Q: What does r²SCAN+rVV10//rev-vdW-DF2 give for the reaction Ir(Me-amd)(CO)2* → Ir(CO)2* + Me-amd* on Ir(111) precovered with 23.0 B per nm² (1.61 nm² cell, Me-amd: N,N'-dimethylacetamidinate) (remark: the same calculation in rev-vdW-DF2 missed its lab check on clean surfaces' barriers; the layer has a lower arrangement that the search missed; the barrier may be far too high, as the path may not begin at the reactant's lowest pose; the search may have missed a lower arrangement of the layer; DFT didn't follow the whole path; it binds differently on the clean surface)?
A: The coverage-induced shift of the transition-state energy from its clean-surface value, both relative to the gas phase is 1.53 eV.

Q: What does r²SCAN+rVV10//rev-vdW-DF2 give for the reaction SiH3CH3* → CH3* + SiH3* on Ni/Si-terminated NiSi(111) precovered with 1.9 Me-amd per nm² (1.54 nm² cell, Me-amd: N,N'-dimethylacetamidinate) (remark: the same calculation in rev-vdW-DF2 missed its lab check on clean surfaces' barriers; the barrier may be too high, as the path starts above the reactants' lowest state; the layer rearranges into a higher form than its reference, and a lower one may exist; the search may have missed a lower arrangement of the layer; the clean surface was searched harder than the layer; only an estimate, as no saddle converged; the clean surface's cell may differ in width; it binds differently on the clean surface)?
A: The coverage-induced shift of the transition-state energy from its clean-surface value, both relative to the gas phase is 0.48 eV.

Task: estimate the rev-vdW-DF2 result for the surface reaction *HF → *F + *H on the Ru(0001) surface already carrying 11.8 fluorine atoms per nm² (slab cell with a surface area of 1.02 nm²) (remark: this method missed its lab check on clean surfaces' barriers; it binds differently on the clean surface).
Answer: coverage-induced shift of the transition-state energy from its clean-surface value, both relative to the gas phase 0.93 eV

Task: estimate the optB88-vdW//rev-vdW-DF2 result for the reaction CH3CH2I* → CH3CHI* + H* on Mo(110) precovered with 2.7 CH2CHCH2 per nm² (1.12 nm² cell) (remark: the same calculation in rev-vdW-DF2 missed its lab check on clean surfaces' barriers; the barrier may be too high, as the path starts above the reactants' lowest state; the clean surface's value is doubtful; a reactant or product has no intact minimum; further bonds break past the saddle).
Answer: coverage-induced shift of the transition-state energy from its clean-surface value, both relative to the gas phase 0.75 eV

Task: estimate the r²SCAN+rVV10//rev-vdW-DF2 result for the reaction Rh(C2H4)2(acac)* → Rh(CH3C(O)CHC(CH2)O)(C2H4)2* + H* on Rh(111) precovered with 15.9 Si per nm² (1.57 nm² cell, acac: acetylacetonate) (remark: the same calculation in rev-vdW-DF2 missed its lab check on clean surfaces' barriers; the slab's lower magnetic state isn't used; it binds differently on the clean surface; the clean surface's cell may differ in width).
Answer: coverage-induced shift of the transition-state energy from its clean-surface value, both relative to the gas phase 3.52 eV

Task: estimate the RPBE//rev-vdW-DF2 result for the reaction Pt(CH3)3(Cp)* → Pt(CH2)(CH3)2(Cp)* + H* on Si-terminated PtSi(011) (axes b < a < c) precovered with 3.8 N(CH3)2 per nm² (slab cell with a surface area of 1.58 nm²) (remark: it binds differently on the clean surface).
Answer: coverage-induced shift of the transition-state energy from its clean-surface value, both relative to the gas phase 1.05 eV

Q: What does rev-vdW-DF2 give for the reaction RuCp2* → Ru(Cp)* + (Cp)* on Al-terminated RuAl(100) precovered with 22.3 Ru per nm² (slab cell with a surface area of 1.61 nm²) (remark: this method missed its lab check on clean surfaces' barriers; the program warned about an electronic state; the search may have missed a lower arrangement of the layer; it binds differently on the clean surface; the clean surface's value is doubtful)?
A: The coverage-induced shift of the transition-state energy from its clean-surface value, both relative to the gas phase is -6.95 eV.

Q: What does rev-vdW-DF2 give for the reaction SiH3N(CH3)2* → SiH2N(CH3)2* + H* on Si-terminated tetragonal MoSi2(112) precovered with 2.4 (CH3)3CN per nm² (1.65 nm² cell) (remark: this method missed its lab check on clean surfaces' barriers; it binds differently on the clean surface; the clean surface's cell may differ in width)?
A: The coverage-induced shift of the transition-state energy from its clean-surface value, both relative to the gas phase is 1.71 eV.

Task: estimate the RPBE//rev-vdW-DF2 result for the reaction Ni(dmap)2* → Ni(CH3N(CH3)CH2C(CH3)O)(dmap)* + H* on Al/Ni-terminated NiAl(110) precovered with 12.2 Al per nm² (1.64 nm² cell, dmap: 1-dimethylamino-2-propoxide) (remark: the clean surface was searched harder than the layer; only an estimate, as no saddle converged; further bonds break past the saddle).
Answer: coverage-induced shift of the transition-state energy from its clean-surface value, both relative to the gas phase -0.63 eV